MgCd₂WN₄ (magnesium cadmium tungsten nitride) [I4̄2m]; PBEsol; lowest zone-centre optic mode frequency (negative when imaginary): 110.6 cm-1; ε∞ (isotropic average): 6.518; static refractive index n(0) averaged over directions: 2.553; birefringence n∥ − n⊥ relative to the optic axis: 0.165
Rh-Ag compound RhAg₅ [P4/mmm]; HSE06; lowest zone-centre optic mode frequency (negative when imaginary): 50.07 cm-1
ordered AlP₀.₂Sb₀.₈ [I4̄]; r²SCAN; lowest zone-centre optic mode frequency (negative when imaginary): 88.97 cm-1; average κL at room temperature: 32.66 W/(m K); in-plane (⊥ c) lattice thermal conductivity at room temperature: 32.77 W/(m K); lattice thermal conductivity in the c direction at room temperature: 32.44 W/(m K); directionally averaged lattice thermal conductivity at room temperature without isotope scattering: 33.39 W/(m K)
Cu3Au-type Mn₃Ge, +2.4% uniaxial deformation along [001]; r²SCAN; lowest zone-centre optic mode frequency (negative when imaginary): 173.1 cm-1
Sc-Ru-Pt compound Sc₂RuPt [P4/mmm]; SOGGA; lowest zone-centre optic mode frequency (negative when imaginary): 130.0 cm-1
GdGa₃O₆ (gadolinium gallium oxide) [R3]; PBEsol; lowest zone-centre optic mode frequency (negative when imaginary): 124.2 cm-1
Sc2PO [R-3m]; PBEsol; lowest zone-centre optic mode frequency (negative when imaginary): 191.3 cm-1; phonon resistivity ρph perpendicular to c at room temperature: 34.99 μΩ-cm; phonon-limited resistivity along the c axis at room temperature: 24.61 μΩ-cm; total EPC strength λ: 0.575; mean free path le of conduction electrons at room temperature: 4.549 nm
ordered Mg₀.₆Zn₀.₄O [R3̄m]; PET-OMat-S (machine-learned potential); lowest zone-centre optic mode frequency (negative when imaginary): 87.39 cm-1; average κL at room temperature: 6.973 W/(m K); in-plane (⊥ c) lattice thermal conductivity at room temperature: 8.073 W/(m K); lattice thermal conductivity in the c direction at room temperature: 4.774 W/(m K); directionally averaged lattice thermal conductivity at room temperature without isotope scattering: 7.122 W/(m K)